Computed values

We ran ωB97M-V//ωB97X-D3(BJ) on the reactant complex of the gas-phase addition WO2Cl2 + SiH3N(CH3)2 → WO(N(CH3)2)(SiH3O)Cl2 (singlet) (remark: not checked against measurements) and found that its 298 K enthalpy referenced to the isolated reactants is -75.8 kJ mol⁻¹.